When LaSc3O6 (Imm2) is calculated with PBEsol, the conduction-band effective mass is 1.68 m_0.

We ran LDA on LiBSe2 (I-42d) (-1.5% axial strain in the [001] direction) and found that its conduction-band effective mass is 0.39 m_0.

We ran vdW-DF-cx on Sr2BiTaO6 (strontium bismuth tantalum oxide) (Fm-3m) and found that its conduction-band effective mass is 0.58 m_0.

We ran r2SCAN on Cd3Hg2Zn3S8 (P3m1) (-1% uniaxial strain along [0001]) and found that its conduction-band effective mass is 0.14 m_0.

When Cu2SO3 (P21/c) (+1.6% biaxial strain in the (010) plane) is calculated with r2SCAN, the conduction-band effective mass is 1.89 m_0.

We ran HSE06 on Na3VTe4 (sodium vanadium telluride) (P-43m) (lattice parameters set to Ag3VTe4 values) and found that its conduction-band effective mass is 1.66 m_0.

When CaAl2Te4 (calcium aluminum telluride) (I422) (+3% (110) biaxial strain, out-of-plane dimension fixed) is calculated with r2SCAN, the conduction-band effective mass is 0.33 m_0.

When C12H18P2O5 (P1) (at 1.5 GPa) is calculated with rVV10, the conduction-band effective mass is 2.10 m_0.

When AlGaNb2O8 (Cm) is calculated with PBEsol (remark: doubtful), the conduction-band effective mass is 1.42 m_0.

When C28F14S2 (P-1) is calculated with PBEsol+D3(BJ) (remark: doubtful), the conduction-band effective mass is 6.85 m_0.

We ran rev-vdW-DF2 on O1-NiO2 (P-3m1) (+1.12% shear strain between [11-20] and [1-100]) (remark: doubtful) and found that its conduction-band effective mass is 0.75 m_0.

When C5H4N2O3S2 (P-1) (-1.2% biaxial strain in the (001) plane) is calculated with r2SCAN, the conduction-band effective mass is 2.26 m_0.

We ran LAK on Sr3ZrTi2O9 (strontium zirconium titanium oxide) (Cmmm) (6 GPa) and found that its conduction-band effective mass is 0.70 m_0.

When AgAlS2 (silver thioaluminate) (Pna2_1) (uniaxial [001] strain of +3%, laterally clamped) is calculated with HSE06, the conduction-band effective mass is 0.24 m_0.

When C2N2Te3 (Pnma) (under biaxial strain of +3.6% in the (100) plane) is calculated with rVV10, the conduction-band effective mass is 0.60 m_0.

When C4H6 (C2/m) is calculated with rVV10, the conduction-band effective mass is 0.69 m_0.

When Cd6S2SeTe3 (Cm) is calculated with WC (remark: doubtful: the gap is so narrow that the bands may be inverted), the conduction-band effective mass is 0.05 m_0.

We ran HSE06+D3 on N2O (Pnma) and found that its conduction-band effective mass is 1.62 m_0.

We ran PBEsol on GdVO4 (gadolinium orthovanadate) (P2/c) (lattice parameters set to GdTaO4 values) and found that its conduction-band effective mass is 2.73 m_0.

When MgSe (R-3m) is calculated with LAK, the conduction-band effective mass is 0.27 m_0.

When CsGeBiBr6 (P312) is calculated with r2SCAN, the conduction-band effective mass is 0.71 m_0.

When H3GaNF3 (Aem2) is calculated with GLLB-SC, the conduction-band effective mass is 0.61 m_0.

When CdZrSi2O7 (C2) is calculated with r2SCAN, the conduction-band effective mass is 0.56 m_0.

When C18H12IN3O3 (P-1) is calculated with vdW-DF2 (remark: doubtful), the conduction-band effective mass is 8.71 m_0.

When YInCl6 (C2/m) is calculated with rev-vdW-DF2, the conduction-band effective mass is 0.85 m_0.

When orthorhombic tritantalum pentanitride (-1.5% axial strain in the [001] direction) is calculated with r2SCAN, the conduction-band effective mass is 0.46 m_0.

We ran r2SCAN on Pr2Zr2O5S2 (I4/mmm) and found that its conduction-band effective mass is 3.43 m_0.

We ran OFR2 on Cs2AgRhCl6 (cesium silver rhodium chloride) (Fm-3m) and found that its conduction-band effective mass is 0.44 m_0.

When Sb4Se2S3 (C2/c) is calculated with rev-vdW-DF2 (remark: doubtful: two programs disagree under rev-vdW-DF2), the conduction-band effective mass is 0.62 m_0.

We ran HSE06+D3 on C18H16Cl2N4O2Se2 (P-1) and found that its conduction-band effective mass is 2.34 m_0.

We ran TM on CaC4O4 (I41/amd) (-0.8% uniaxial strain along [100]) and found that its conduction-band effective mass is 2.13 m_0.

When C30H12O4 (P-1) is calculated with rVV10 (remark: doubtful), the conduction-band effective mass is 3.01 m_0.